First-principles data

compound & symmetry & functional & remark & formation energy referenced to the C2/m phases of Rh3Sn4 and Ir3Sn4 [meV/atom] \\
\hline
Ir2RhSn4 & P1 & LDA & doubtful: it includes the strain energy of another functional's geometry & -0.991 \\